First-principles data

Task: estimate the revPBE0+SOC result for ordered ZnS0.6Se0.2Te0.2 (Imm2, #44).
Answer: calculated band gap 2.54 eV

Q: What does LDA give for SnSiTe3 (P-31m, #162)?
A: The ΔHf is -0.14 eV atom⁻¹.

Q: What does PBEsol give for In2CuIr (Pmmm, #47)?
A: The calculated band gap is 0.00 eV.

Task: estimate the r2SCAN result for Nb2CuCS2 (P3m1).
Answer: lowest q = 0 optical phonon frequency ν_opt (minus sign if imaginary) 94.32 cm-1

Task: estimate the PBEsol result for AlCdInO4 (R3m).
Answer: average electron effective mass 0.22 m_0

Task: estimate the HSE06 result for SnNi3N (Pm-3m, #221) (biaxial ε∥ = -1.5%, (111) plane) (remark: doubtful: the k-mesh, or the interpolation on it, may be too coarse).
Answer: E_strained − E_unstrained -1.166 meV per atom and average in-plane stress (tensile positive) -0.694 GPa

Task: estimate the vdW-DF-cx result for MoOBr2I2 (C2/m, #12).
Answer: volume per atom 27.6 Å³/atom

Task: estimate the WC result for PtMn2Ge (P4/mmm, #123) (-1.2% uniaxial strain parallel to [100]).
Answer: total magnetic moment per atom 1.56 μB per atom

Q: What does PBEsol+D3(BJ) give for RbTlS (P3m1)?
A: The volume per atom is 31.6 Å³/atom.

Task: estimate the r2SCAN result for TiAg2Cl6 (R-3, #148).
Answer: lowest q = 0 optical phonon frequency ν_opt (minus sign if imaginary) 30.90 cm-1, average electronic part of the relative permittivity 4.832 and zero-frequency electronic refractive index (directional average) 2.198

Task: estimate the r2SCAN result for Zr3CN2 (Cm, #8).
Answer: average distance from the Zr site to its 6 nearest neighbors 2.342 Å

Task: estimate the MACE-MPA-0 (machine-learned potential) result for RbKMgO2 (I4mm).
Answer: ΔHf -1.43 eV atom⁻¹